- theta-Al₂O₃, fluorine-on-oxygen substitution neighboring a fluorine-on-oxygen substitution, charge -1, spin 1/2, on the O site with 3 Al at a mean 1.83 Å and the O site with 3 Al at a mean 1.79 Å, about C1 symmetry, nucleus: Al with 3 O at 1.79 to 1.85 Å and 1 Al at 2.46 Å, 2.46 Å from the atom with the most spin: PBEsol on HSE06 geometries (remark: the isotropic part lacks core polarization) isotropic component of the aluminum-27 hyperfine interaction 274 MHz, b(²⁷Al) = (A_∥ − A_iso)/2 17.9 MHz
- AlN (aluminum nitride), calcium-on-aluminum substitution neighboring a nitrogen-site vacancy, charge -1, spin 1/2, about C1 symmetry, nucleus: Al with 3 N at 1.88 to 1.92 Å, with the most spin: r²SCAN on HSE06 geometries (remark: the isotropic part lacks core polarization) isotropic component of the aluminum-27 hyperfine interaction 397 MHz, b(²⁷Al) = (A_∥ − A_iso)/2 26.9 MHz